{"formula": "YSc2AlN4", "sg": "Pmm2", "xc": "r²SCAN+rVV10", "remark": "doubtful: the cell and its end members may not have kept one structure", "mixing energy relative to YSc3N4 and YAl3N4 in the Pmmm structure [meV atom⁻¹]": 75.54}